Calculated properties

We ran r2SCAN+SOC on Ca4Pt4ZnCd in Pmmm (1 + 1 superlattice) (remark: doubtful: it includes the strain energy of another functional's geometry) and found that its energy of formation is -0.9 eV per atom.